First-principles data

PdFe2 (Cmmm) | EAM (force field) | average volume per atom: 12.9 Å³/atom